Simulation summary

Compound  Symmetry  Functional  Remark  Result
La3Mg2Ag  P4/mmm  r²SCAN  metallic, and in good metals electrons carry most of the heat  electronic thermal conductivity by Wiedemann Franz at 300 K 10 W/(m K); bulk over shear modulus 2.01; longitudinal sound speed 3.54 km/s; transverse sound speed 1.94 km/s; mean sound speed 2.16 km/s; Debye temperature 207 K; minimum lattice thermal conductivity 0.43 W/(m K)
BiNb3O9  P21/m, #11  r²SCAN  -  electron density of states mass 2.3 m_e; effective density of conduction states at 300 K 8.6e+19 per cm³; distance to the next conduction band 0.02 eV; hole mass 2.2 m_e; hole density of states mass 3.9 m_e; effective density of valence states at 300 K 1.9e+20 per cm³
V6CN2  P42/mnm, #136  r²SCAN  -  formation energy -0.8 eV per atom
SrCu2Sb2O4Se2  I4/mmm, #139  r²SCAN+rVV10  -  interband ε2 (3 eV) 2.8; interband ε2 (5 eV) 5.1